Al on Ti's site in amorphous TiSi, mean over sites
functional: RPBE on r²SCAN geometries
remark: not checked against measurements; a learned potential made the glass; only 2 sites gave a value; sites were chosen for an easy hop of the host's atom
ΔEa vs Ti self-diffusion, vacancy hop (barrier difference − binding): -0.40 eV